Calculated properties

Within r2SCAN+rVV10, the sodium thallium gold telluride NaTlAu2Te2 (P-3m1) is found to have a normalized first moment of the occupied Te 5s projected density of states about EF of -12.07 eV, a Te 5p orbital occupancy per atom of 4.6 and a normalized first moment of the occupied Te 5p projected density of states about EF of -3.46 eV. Within r2SCAN+rVV10, the bismuth copper telluride BiCu2Te3 (Cc) is found to have a normalized first moment of the occupied Te 5s projected density of states about EF of -11.35 eV, a Te 5p orbital occupancy per atom of 4.5 and a normalized first moment of the occupied Te 5p projected density of states about EF of -2.96 eV. Within r2SCAN+rVV10, the lanthanum bismuth selenide La6BiSe5 (C2/m) is found to have a normalized first moment of the occupied Bi 6p projected density of states about EF of -2.38 eV, a Se 4p orbital occupancy per atom of 4.5 and a normalized first moment of the occupied Se 4p projected density of states about EF of -4.41 eV. Y5GeSe4 (I4/m) was studied in r2SCAN meta-GGA, where its normalized first moment of the occupied Se 4p projected density of states about EF equals -5.09 eV. BaCaLa2Se4 (P2/m) was studied in r2SCAN+rVV10, where its normalized first moment of the occupied Se 4p projected density of states about EF equals -4.14 eV. Within r2SCAN meta-GGA, Sc4GaC2Bi (P-6m2) is found to have a normalized first moment of the occupied C 2p projected density of states about EF of -2.21 eV, a Bi 6s orbital occupancy per atom of 1.8, a normalized first moment of the occupied Bi 6s projected density of states about EF of -11.42 eV, a Bi 6p orbital occupancy per atom of 3.6 and a normalized first moment of the occupied Bi 6p projected density of states about EF of -3.23 eV. Within r2SCAN+rVV10, SnAs2 (Pa-3) is found to have a normalized first moment of the occupied As 4p projected density of states about EF of -3.39 eV. Within r2SCAN+rVV10, the silver tin selenide AgSn3Se4 (Cmmm) is found to have a normalized first moment of the occupied Se 4p projected density of states about EF of -3.37 eV. AgSbTe2 (P4/mmm) was studied in r2SCAN+rVV10, where its normalized first moment of the occupied Te 5s projected density of states about EF equals -11.40 eV, its Te 5p orbital occupancy per atom equals 4.4 and its normalized first moment of the occupied Te 5p projected density of states about EF equals -3.02 eV. the strontium copper neptunium selenide SrCuNpSe4 (P2_1/m) was studied in r2SCAN meta-GGA, where its normalized first moment of the occupied Se 4p projected density of states about EF equals -2.69 eV. Within r2SCAN meta-GGA, Y6AsP3S2 (C2/m) is found to have a normalized first moment of the occupied P 3p projected density of states about EF of -3.23 eV, a S 3p orbital occupancy per atom of 4.7 and a normalized first moment of the occupied S 3p projected density of states about EF of -5.00 eV. Within r2SCAN+rVV10, the zirconium titanium telluride ZrTiTe4 (P2/m) is found to have a normalized first moment of the occupied Te 5p projected density of states about EF of -2.76 eV. La6BiAs4 (Cmcm) was studied in r2SCAN+rVV10, where its normalized first moment of the occupied Bi 6p projected density of states about EF equals -2.36 eV, its As 4s orbital occupancy per atom equals 1.5, its normalized first moment of the occupied As 4s projected density of states about EF equals -10.40 eV, its As 4p orbital occupancy per atom equals 3.7 and its normalized first moment of the occupied As 4p projected density of states about EF equals -2.49 eV. Within r2SCAN meta-GGA, YScTeSe (R3m) is found to have a normalized first moment of the occupied Te 5p projected density of states about EF of -4.15 eV, a Se 4p orbital occupancy per atom of 4.6 and a normalized first moment of the occupied Se 4p projected density of states about EF of -5.43 eV. Within r2SCAN+rVV10, La6Sb3Se2S (C2/m) is found to have a normalized first moment of the occupied Sb 5p projected density of states about EF of -2.32 eV, a Se 4p orbital occupancy per atom of 4.5, a normalized first moment of the occupied Se 4p projected density of states about EF of -4.28 eV, a S 3p orbital occupancy per atom of 4.6 and a normalized first moment of the occupied S 3p projected density of states about EF of -4.48 eV. Within r2SCAN meta-GGA, Y6SbP3S2 (C2/m) is found to have a normalized first moment of the occupied P 3p projected density of states about EF of -3.28 eV, a S 3p orbital occupancy per atom of 4.8 and a normalized first moment of the occupied S 3p projected density of states about EF of -4.89 eV.